Calculated properties

According to AM05, yttrium nickel borocarbide (space group I4/mmm) has a density of states N(E) averaged over approximately E_F ± 0.2 eV of 0.461 states/eV per atom. At the optB86b-vdW level, Pb2Co3Fe3C2 (space group Pmmm) ((100) in-plane biaxial strain of +1.5%) shows a density of states N(E) averaged over approximately E_F ± 0.2 eV of 1.011 states/eV per atom, a spin polarization near the Fermi level of -14.56 % and a maximum spin magnetic moment on a single atom of 1.574 Bohr magnetons. According to LAK, ZrSi (space group Cmmm) has a density of states N(E) averaged over approximately E_F ± 0.2 eV of 0.387 states/eV per atom and an average band velocity magnitude at E_F of 5.043 10⁵ m/s. According to PBEsol, AuPdSnBi (space group P3m1) has a density of states N(E) averaged over approximately E_F ± 0.2 eV of 0.421 states/eV per atom, a ħω_p (directional average) of 6.812 eV, a basal-plane Drude plasma energy ħω_p of 7.223 eV, a bare c-axis plasma frequency ω_p,c of 5.905 eV, a direction-averaged ρλ of 10.88 10⁻¹⁶ Ω m² and an in-plane ρλ product of 9.696 10⁻¹⁶ Ω m². According to PBE, SrScIr4 (space group F-43m) (+3% biaxial strain in the (001) plane) has a density of states N(E) averaged over approximately E_F ± 0.2 eV of 0.794 states/eV per atom. According to r2SCAN, AuLa (space group Cmcm) has a density of states N(E) averaged over approximately E_F ± 0.2 eV of 0.634 states/eV per atom and an average band velocity magnitude at E_F of 4.894 10⁵ m/s. At the PW91 level, CuCaO2 (space group P4/mmm) shows a density of states N(E) averaged over approximately E_F ± 0.2 eV of 0.184 states/eV per atom and an average band velocity magnitude at E_F of 6.501 10⁵ m/s. According to MS2, Sr2PdZnSi6 (space group Cm) (at 10 GPa) has a density of states N(E) averaged over approximately E_F ± 0.2 eV of 0.206 states/eV per atom. At the PBEsol level, Zn3PBi (space group Pmm2) ((001) in-plane biaxial strain of +0.8%) shows a density of states N(E) averaged over approximately E_F ± 0.2 eV of 0.241 states/eV per atom, a strain energy E_s of 0.386 meV per atom and an average in-plane normal stress (+ tensile, − compressive) of 0.407 GPa. At the r2SCAN level, MoWVSi6 (space group Fmm2) ([100]–[010] shear strain: +4.5%) shows a density of states N(E) averaged over approximately E_F ± 0.2 eV of 0.321 states/eV per atom. According to PBE, zinc-blende manganese mononitride (+2% (110) biaxial strain, out-of-plane dimension fixed) (remark: doubtful) has a density of states N(E) averaged over approximately E_F ± 0.2 eV of 0.596 states/eV per atom. According to rSCAN, cobalt monoboride (space group Pnma) (remark: doubtful) has a density of states N(E) averaged over approximately E_F ± 0.2 eV of 0.202 states/eV per atom. At the r2SCAN level, Pt2Pd (space group P-3m1) shows a density of states N(E) averaged over approximately E_F ± 0.2 eV of 1.682 states/eV per atom and an average band velocity magnitude at E_F of 3.661 10⁵ m/s. According to PBEsol, ZrTi3Si4 (space group Pmmm) has a density of states N(E) averaged over approximately E_F ± 0.2 eV of 0.569 states/eV per atom. At the PBE level, Ru2NbTa (space group Pmmm) shows a density of states N(E) averaged over approximately E_F ± 0.2 eV of 1.106 states/eV per atom and an average band velocity magnitude at E_F of 4.021 10⁵ m/s. According to r2SCAN, BiRuAl2Se6 (space group R3) (at 5 GPa) has a density of states N(E) averaged over approximately E_F ± 0.2 eV of 0.430 states/eV per atom.